Computed values

Formula	Symmetry	Case	Method	Volume [Å³ per atom]
ordered InP0.5Sb0.5	P-4m2	3 GPa	r²SCAN	23